Computed values

r²SCAN predicts that intermetallic VMo2 (P-3m1) has an atomic volume of 14.8 Å^3/atom.

DD-r²SCANH with spin-orbit coupling gives Cu5Ga2Al3O10 (R-3m) a computed bandgap energy of 3.37 eV.

r²SCAN+rVV10 predicts that the sodium calcium telluride Na2CaTe (I4/mmm) has a formation energy from the elements of -0.89 eV per atom.

HSEsol predicts that the lead lanthanum selenide PbLa2Se4 (I-42d) has a computed minimum direct band gap of 2.47 eV, a computed band gap in the presence of spin-orbit coupling of 2.10 eV, a crystallographic density Dx of 7.24 g/cm^3 and a decomposition energy ΔEd (compound minus competing phases) of 8 meV atom⁻¹. In experiments on PbLa2Se4 (I-43d), the band gap is 1.26 eV (p-type).

r²SCAN predicts that the (10-10) facet of tantalum tungsten gallium carbide Ta4WGa3C (P6322) has a vacuum work function of 4.77 eV.

r²SCAN predicts that W2OsN (P-6m2) has an elastic shear modulus of 227 GPa and an E of 570 GPa.

r²SCAN, of the electrons alone, at long wavelengths predicts that Ge3SiS8 (P21/m) (remark: relaxed again to a c axis 7% longer than its try's) has an optical birefringence of 0.182 and an index of refraction of 2.236.

r²SCAN predicts that HgGeF6 (P42/m) has a r2SCAN-calculated ε_inf of 2.73.